the gas-phase reaction Si(allyl)H3 → SiH3 + allyl / PBE0-D3(BJ) / minimum Si-C distance to the leaving ligand in the reactant 1.886 Å / longest Si-C(leaving ligand) distance in the reactant geometry 3.735 Å / total Wiberg-Mayer bond order to the leaving ligand 0.93 / relaxed stretching force constant of the bond being broken 266 N/m / Bader charge of the leaving ligand in the reactant -0.68 e / electronic dissociation energy with fragments kept at their geometries in the reactant 366 kJ/mol